First-principles data

When ZnHfO3 in #161 is calculated with TPSS, the volume per atom is 11.6 Å3/atom.
We ran HSE06@PBE on GeC in P-6m2 and found that its calculated VBM–CBM gap is 2.11 eV.
When Pb3GeSn2 in #44 (under biaxial strain of +4.5% in the (010) plane) is calculated with MACE-MPA-0 (machine-learned potential), the volume per atom is 38.1 Å3/atom.
We ran PBE0@PBE on a sheet of GeBi2Te4 and found that its calculated VBM–CBM gap is 1.88 eV.